Simulation summary

In-Ga-Zn oxide (amorphous, 1:1:4 metal atomic ratio), Ga atom (bonded to 4 O; 2.48 Å from the defect) at interstitial H (charge -1; as a hydroxyl; nearest metals Zn at 2.4 Å, Zn at 2.5 Å, Ga at 2.5 Å, Ga at 2.8 Å and In at 3.2 Å) | DFT-r2SCAN (remark: not checked against measurements; a learned potential made the glass; it may ionize in a larger cell; metals trap two of the electrons, and in HSE06 such forms are almost never as stable as charge +1; includes a lasting rearrangement of the glass; without the cell's charged background, about 0.2 eV higher per unit of positive charge; with the core hole its sign may differ) | initial-state Ga 1s binding energy relative to the average for gallium in the defect-free film -0.05 eV | Ga 1s binding energy shift without final-state effects, relative to the same atom in the absence of the defect -0.39 eV
wurtzite AlN co-doped with Mg (16.7% of cation sites) and Ta (8.33% of cation sites), (0001) film, +1% biaxial strain, one Al$_{36}$Mg$_8$Ta$_4$N$_{48}$ SQS | DFT (LDA) (remark: not checked against measurements) | clamped static relative permittivity perpendicular to the c axis 9.01 | static k value along c at fixed strain 11.32
Hf2 Pd1 in Fd$\bar{3}$m, no. 227, r2SCAN-optimized geometry | DFT-PBEsol (remark: it has a gap, or nearly one, in some functional, so may be no metal) | average carrier speed at the Fermi level 1.90 ×10⁵ m/s
IrH(PF3) adsorbed on Al/Ir-terminated IrAl(110) | r²SCAN+rVV10//rev-vdW-DF2 (remark: the same calculation in rev-vdW-DF2 missed its lab check) | energy of formation from Ir(s), HF(g), PH$_3$(g) and H$_2$(g) -2.98 eV
the gas-phase dissociative electron attachment e⁻ + Hdmpd → (CH3)2CCHC(CH2)2 + H⁻, parent molecule: 2,4-dimethyl-1,3-pentadiene | ωB97M-V//ωB97X-D3(BJ) (remark: not checked against measurements) | thermodynamic threshold energy at 0 K 3.00 eV
amorphous InGaZnO4 of low density (5.24 g/cm³), O atom (bonded to 2 Ga and 2 Zn at 1.86 to 2.27 Å), defect-free, quenched sample 7 | r²SCAN with semicore states (remark: such values missed their lab check; a learned potential made the glass) | oxygen-17 quadrupolar coupling C_Q 3.12 MHz
ordered Hf$_{0.5}$Zr$_{0.5}$O$_2$ in Pc, no. 7, defect pair of H in an interstitial position and a F-for-O substitution, chemically ordered alloy, most stable configuration at every charge state | DFT-HSE06 (remark: the pair may not be bound; not checked against measurements) | hydrostatic strain-induced shift in formation energy for charge state q = +2 at ΔV/V = -1.5%, with E$_F$ at the valence band maximum 58 meV | hydrostatic strain-induced shift in formation energy for charge state q = +2 at ΔV/V = +1.5%, with E$_F$ at the valence band maximum -72 meV | E$_{form}$(ε$_{biax}$ = -2%) − E$_{form}$(ε$_{biax}$ = 0), (001) plane, q = +2, E$_F$ = E$_V$ 116 meV | E$_{form}$(ε$_{biax}$ = +2%) − E$_{form}$(ε$_{biax}$ = 0), (001) plane, q = +2, E$_F$ = E$_V$ -140 meV | ΔE$_f$ (q = +2, E$_F$ = E$_{VBM}$) at -1% strain under uniaxial stress along [100] 65 meV | ΔE$_f$ (q = +2, E$_F$ = E$_{VBM}$) at +1% strain under uniaxial stress along [100] -62 meV
In-Ga-Zn oxide (amorphous, 4:2:3 metal atomic ratio), O atom (bonded to 3 In; 2.88 Å from the defect) at an O vacancy holding one H (charge +1; as H on metal; the missing O was bonded to 3 In; nearest metals In at 2.0 Å, In at 2.2 Å, In at 2.2 Å, Ga at 3.0 Å and Zn at 3.1 Å) | LAK on r²SCAN geometries (remark: such values missed their lab check; a learned potential made the glass) | oxygen-17 quadrupolar coupling C_Q 5.05 MHz
dissociation step *CoH(PF$_3$)$_3$ → *CoH(PF$_3$)$_2$ + *PF$_3$ on the (110) facet of CoAl terminated by both Al and Co | harmonic transition-state theory on rev-vdW-DF2 (remark: this method missed its lab check on barriers; a lower path, on which other bonds change too, may exist; a reactant or product has no intact minimum) | lg(k$_{rev}$/s⁻¹) at 300 °C, site-normalised, unit coverages 1.9
first intermediate formed when aqueous NH$_3$ cleaves the Si-N bond of the silicon nitride model cluster Si(NHSiH$_3$)$_2$F-NHSiH$_3$, 3 further explicit waters, etchant at 1 mol/L, associative path; at this point: adduct | ωB97M-V/SMD//B3LYP-D4 | Wiberg bond index (WBI) for the Si-N bond to the departing group 0.74 | IAO net charge q(Si) of the central atom 1.76 e | IAO-derived partial atomic charge on the N being displaced -1.17 e | WBI(Si–O, new bond) 0.53
gaseous IrCp(CO)(OH2), name: aqua(carbonyl)(cyclopentadienyl)iridium | ωB97M-V//ωB97X-D3(BJ) (remark: not checked against measurements) | VIE 6.43 eV | ionization energy (adiabatic) 6.16 eV | vertical electron affinity (VEA) 0.01 eV | electron affinity (adiabatic, anion in loosely held pieces) 1.22 eV | VDE (fragmented anion, loosely held together) 2.17 eV
Ta on Mo's site beside an adatom of H in free-standing monolayer 2H-MoS2 | rev-vdW-DF2 (remark: the same atoms are lower as another defect; a lower bound, as the guest's own compounds aren't counted; not checked against measurements) | formation energy in the neutral charge state (Mo-rich, bcc Ta and H$_2$ gas as the Ta and H reservoirs) -0.02 eV | formation energy in the neutral charge state (S-rich, bcc Ta and H$_2$ gas as the Ta and H reservoirs) -2.70 eV
Ga/Ta-codoped ZrO$_2$ in the antipolar Pbca phase, 12.5 cation% Ga and 12.5 cation% Ta, 0 GPa, Zr$_{24}$Ga$_4$Ta$_4$O$_{64}$ quasirandom supercell, single configuration | HSE06 on r²SCAN+rVV10 geometries (remark: not checked against measurements) | calculated bandgap (counting any defect levels) 5.1 eV
amorphous HfO2 on amorphous InGa3Zn2O8, O atom (bonded to 2 Ga at 1.87 to 1.96 Å and 1 In at 2.24 Å; 2.7 Å from the defect's centre; 2.5 Å into the amorphous InGa3Zn2O8 from the interface) at an O vacancy (charge 0; 2.5 Å into the amorphous InGa3Zn2O8 from the interface) in a stack | DFT-HSE06 (remark: one small model of the interface) | net charge on O from ground-state IAO population analysis -0.86 e
Ni2 Si1 in Pnma, no. 62, off-center H on the Si site | RPBE + defect scattering theory (remark: not checked against measurements) | direction-averaged residual resistivity per atomic percent in the dilute limit 15.4 μΩ cm per at.%
gas-phase reaction HfEt(OMe)3 → Hf(OMe)3 + Et | PBE0-D3(BJ) (remark: not checked against measurements) | bond-breaking enthalpy at 298 K 284.7 kJ/mol | entropy of reaction at 298 K and 1 bar 211 J/(mol K)
Si at the coincidence interface of Ru(0001) with Al-terminated α-Al2O3(0001), 0.76 nm² of interface per solute atom, surface cell ratio 3:1, relative rotation 30°, residual Al$_2$O$_3$ strain -1.6% / -1.6% | DFT-r2SCAN (remark: not checked against measurements; an idealized interface, with no sites tried inside the Al2O3; the cell's two interfaces act on each other across the thin layer) | free-surface segregation energy of a solute from a substitutional site in bulk Ru to the Ru fracture surface (negative if bound) -1.17 eV
reactant complex of the gas-phase reaction CH3C(O)OH + Si(CH3)(OSiH3)3 → CH4 + Si(OSiH3)3(OC(O)(CH3)), singlet; second reactant: a molecular model of a methyl; surface modeled: a low-k organosilicate | PW6B95-D3(BJ)//ωB97X-D3(BJ) (remark: not checked against measurements) | enthalpy relative to the separated reactants at 298 K -28.0 kJ/mol
dried amorphous SiO2, with strained, exposed Si and 1.4 free OH per nm², surface Si atom (bonded to 4 O, and to N of the adsorbate; 1.5 Å below the adsorbate-free surface's top heavy atom) beside intact adsorbed 1,2,4-triazole, coverage 0.69 per nm² | HSE06 ΔSCF on r²SCAN+rVV10 geometries (remark: its lab check passed, but had no case like this; one small patch, and a learned potential made the glass; the surface is metastable, as it has a lower form) | Si 2p3/2 core-level binding energy (CLBE, from the surface's pre-adsorption vacuum level, aligned to one measured peak) 109.36 eV | Si 2p3/2 core-level shift with respect to the substrate line 0.51 eV
amorphous In-Ga-Zn oxide (In:Ga:Zn = 3:1:2), O atom (neighbours Ga at 1.80 Å (which has 3 O), Zn at 1.98 Å (4 O), In at 2.12 Å (5 O); 2.98 Å from the defect) at an O vacancy (charge +1; the missing O was bonded to 1 In, 1 Ga and 2 Zn; nearest metals Ga at 2.0 Å, Zn at 2.1 Å, Zn at 2.3 Å, In at 2.6 Å and Ga at 3.3 Å) | LAK on r²SCAN geometries (remark: not checked against measurements; a learned potential made the glass; this form is never the stable one in HSE06) | ¹⁷O a$_{iso}$ -55.0 MHz | principal value of A(¹⁷O) with the smallest magnitude -38.6 MHz | intermediate-magnitude principal value of the ¹⁷O hyperfine tensor -39.2 MHz | largest-magnitude principal component of the oxygen-17 hyperfine interaction -87.3 MHz
rutile-type TiO$_2$ with 2 substitutional Al on the Ti sublattice and 1 vacancy on the O sublattice per 8-formula-unit cell, P1 configuration, lowest in energy of those found, (101) film with biaxial strain η = +2%, ideal rutile setting, single domain at T = 0 K and constant strain | DFT (LDA) (remark: the same calculation in r2SCAN+rVV10 missed its lab check; r2SCAN+rVV10 missed a lab check of how strain shifts anatase's soft mode; undoped rutile TiO2 comes out much too soft) | induced out-of-plane polarisation at a field of 1 MV/cm, in the softer sense 5.45 μC cm⁻² | out-of-plane energy storage density at 1 MV/cm (softer polarity) 2.71 J/cm³
Si substituting for Co at the coincidence interface of B20 CoSi(001) with bcc Ta(110), one antisite atom per 1.15 nm², matched at 6:15 surface cells, rotated by 1°, Ta strained by 2.7% and -3.2% | RPBE (remark: not checked against measurements; an idealized interface, with no sites tried inside the Ta; the interface was relaxed in a higher electronic state) | ΔE$_{seg}$ for the lowest-energy segregation site, bulk CoSi substitutional reference (negative = attractive) -2.21 eV
gaseous Ru(CO)3(CNMe), name: tricarbonyl(methyl isocyanide)ruthenium | ωB97X-D3(BJ) | Hirshfeld charge on Ru 0.12 e | minimum Hirshfeld charge on a single CO ligand -0.12 e | Hirshfeld charge of the most positive CO ligand -0.05 e | Hirshfeld charge on the methyl isocyanide ligand 0.18 e
F dopant at the O site of amorphous Ga-Zn-O with cation ratio Ga:Zn = 1:1, O site, first coordination shell in the undefected structure: 2 Ga (1.80, 1.83 Å) + 1 Zn (1.95 Å) | HSE06 (relaxed in HSE06) (remark: a learned potential made the glass; not checked against measurements; one site in one model) | transition level (-/+) below E$_c$ -0.41 eV